## α-cristobalite SiO2(101) with 4.9 ≡Si-OH per nm² (one OH per surface Si bearing it), etch step (*NH)3SiF + HF(g) + HF(g) → (*NH)2SiF2 + *NH2 + HF(g) (HF breaking the Si-N back bond, with a second HF as the proton's relay; NH in place of three of the site's O neighbours), 1.63 nm² cell
ωB97M-V//r2SCAN+rVV10 results
remark: not checked against measurements; a proton is already shared or passed in the adsorbed state
co-adsorption energy of both molecules before reaction (negative if bound): -0.94 eV